{"formula": "ZrC", "sg": "#225", "case": "vacancy-mediated ruthenium diffusion, on C's site, paired with a vacancy of C", "xc": "optB86b-vdW on r²SCAN geometries", "remark": "not checked against measurements; activation energies built on it missed their lab check", "migration barrier in all three dimensions [eV]": 2.33, "highest saddle-point energy for solute jumps, relative to the most stable solute–vacancy pair [eV]": 0.28}
{"formula": "CHCO(a) → CH(a) + CO(a) on the molybdenum (111) surface", "xc": "harmonic transition-state theory on r²SCAN+rVV10//rev-vdW-DF2", "remark": "the same calculation in rev-vdW-DF2 missed its lab check on barriers", "log10 of the forward rate constant in s⁻¹ at 200 °C": 7.7, "log10 of the forward rate constant in s⁻¹ at 300 °C": 8.7, "log10 of the forward rate constant in s⁻¹ at 400 °C": 9.4, "log10 kb (s⁻¹ per site, unit coverages) at 300 °C": 10.2}
{"formula": "gaseous Cr(CO)6", "case": "name: hexacarbonylchromium", "xc": "r²SCAN-D4//ωB97X-D3(BJ)", "remark": "the double hybrid and the other functionals disagree", "adiabatic ionization potential [eV]": 8.61}
{"formula": "the gas-phase dissociative electron attachment e⁻ + (SiH3)2O → SiH2(OSiH3)⁻ + H", "xc": "PBE0-D3(BJ)//ωB97X-D3(BJ)", "remark": "not checked against measurements", "thermochemical onset at 0 K [eV]": 2.34}
{"formula": "(B, H) co-doped anatase TiO2 (1 B_Ti + 1 H_i in 8 f.u.)", "case": "lowest arrangement found, stress-free, space group P1, the ideal anatase cell's axes a ≤ b", "xc": "r²SCAN+rVV10", "remark": "this method missed its lab check; the cell is polar, so this may be a frozen ferroelectric's response", "soft-mode frequency ωs in the a direction [cm^-1]": 142, "soft-mode frequency along the b axis [cm^-1]": 129, "soft phonon frequency for polarization along c [cm^-1]": 363, "soft-mode fraction of the ionic dielectric tensor component ε_ion,aa": 0.16, "ratio of the soft-mode dielectric strength to the ionic permittivity along b": 0.19, "Δε_soft/ε_ion along c": 0.11}
{"formula": "periclase (MgO)", "case": "Au_Mg", "xc": "DD-RSH-CAM", "remark": "this method missed its lab check on levels", "emission FWHM at 300 K for hole capture in charge state -1 [eV]": 0.81}
{"formula": "(EtCp)Ir(CHD)/O3/H2 thermal ALD process for Ir on Ir(111)", "case": "doses: 10 Pa for 2 s then 100 Pa for 10 s then 100 Pa for 10 s, with 5 s purges, chd: 1,3-cyclohexadiene", "xc": "a mean-field microkinetic model on optB88-vdW//rev-vdW-DF2 (worse than guessing on published processes)", "remark": "this model missed its lab check; the model has no sink for the precursor's carbon, so any that stays limits growth; no sign that the precursor is stable; near this end, the outcome rests on a by-product's vapour pressure, which is very unsure; near this end, etching may be this functional's error", "maximum deposition temperature within the ALD window, scanned from 50 to 400 °C [°C]": 375}
{"formula": "sapphire (Al2O3)", "case": "Sb_Al, charge -1, spin 1/2, about C3 symmetry, nucleus: O with 3 Al at 1.81 to 1.92 Å and 1 Sb at 2.08 Å, 2.08 Å from the atom with the most spin, mean of 3 alike", "xc": "r²SCAN on HSE06 geometries", "remark": "in a test radical the isotropic part was over 25% off the all-electron value", "¹⁷O isotropic hyperfine coupling constant [MHz]": 4.13, "¹⁷O dipolar hyperfine coupling T (A∥ = a_iso + 2T) [MHz]": -3.91}
{"formula": "gaseous GaCl(NMe2)⁺", "case": "singlet, cation of: chloro(dimethylamido)gallium", "xc": "ωB97X-D3(BJ)", "Hirshfeld charge q(Ga) [e]": 0.85, "Hirshfeld charge q(Cl) [e]": 0.01, "partial charge of the N(CH₃)₂ ligand by Hirshfeld partitioning [e]": 0.14}
{"formula": "gas-phase reaction Ga(dmp) → Ga + dmp", "case": "dmp: 3-dimethylaminopropyl", "xc": "PBE0-D3(BJ)", "remark": "not checked against measurements", "reaction enthalpy for bond cleavage at 298 K [kJ mol⁻¹]": 280.8, "reaction entropy at 298 K and 1 bar [J/(mol K)]": 146}
{"formula": "wurtzite AlN", "case": "N_Al, charge +1, spin 1/2, about Cs symmetry, nucleus: N with 3 Al at 1.81 to 1.82 Å, 2.53 Å from the atom with the most spin", "xc": "r²SCAN on HSE06 geometries", "¹⁴N quadrupole coupling constant e²qQ/h [MHz]": -0.30, "integrated spin magnetization in the atom's Voronoi volume [electrons]": 0.112}
{"formula": "hydroxylated wurtzite ZnO(0001), with 5.6 bridging OH per nm², after adsorbing 7.4 HCl per nm²", "case": "reaction HCl(g) → HCl(surface, split or whole), 1.08 nm² cell", "xc": "r²SCAN+rVV10", "remark": "not checked against measurements; a rebuilt layer, which a real surface needn't reach; the polar slab has an unscreened field", "coverage-averaged reaction energy, 0 → this coverage [eV]": -1.66, "coverage-averaged reaction energy, 5.6 nm⁻² → this coverage [eV]": -0.53}
{"formula": "C interstitial in a TiN(001)/monoclinic HfO2(010)/TiN(001) stack", "case": "2.1 Å from the electrode's outer plane at interface 1, 9.4×10¹³ per cm²", "xc": "DFT-PBEsol", "remark": "one site in one model; the defect moves or rebonds away from this site; includes another atom's leaving its site", "defect-to-electrode electron transfer (Bader charge analysis)": -1.45, "Bader charge on C [e]": -1.67}
{"formula": "bare (0001)-oriented Ru", "case": "band of the up-and-down vibration of H bonded to three Ru (one mode per cell) at the reacting site after the step H2O → OH* + H* (H2O dissociates at a bond to H), 1.0 nm² cell", "xc": "r²SCAN+rVV10", "remark": "not checked against measurements; the product may have lower forms", "infrared band strength per cell for out-of-plane polarisation [km/mol]": 0.1}
{"formula": "a-InGaZnO4 at a low density of 5.53 g/cm³", "case": "In atom (bonded to 5 O; to 6 O without the defect; 3.86 Å from the defect) at interstitial H (charge -1; as a hydroxyl; nearest metals Ga at 2.3 Å, Ga at 2.4 Å, Ga at 3.0 Å, Ga at 3.0 Å and Ga at 3.1 Å)", "xc": "LAK on r²SCAN geometries", "remark": "such values missed their lab check, which had only other elements; a learned potential made the glass; metals trap two of the electrons, and in HSE06 such forms are almost never as stable as charge +1; includes a lasting rearrangement of the glass", "¹¹⁵In quadrupolar coupling constant C_Q [MHz]": 261}
{"formula": "self-trapped-hole peroxide center with net charge +2 in amorphous In-Zn mixed oxide ([In]:[Zn] = 1:3)", "case": "on atoms within a few Å of an O site at the top of the valence band, originally bonded to Zn at 1.93 Å, Zn at 2.03 Å, In at 2.09 Å", "xc": "hybrid DFT (HSE06)", "remark": "a learned potential made the glass; not checked against measurements, and a related check on crystals missed; a single hole may be bound too weakly; one site in one model", "effective two-electron correlation energy (U_eff) [eV]": -0.52}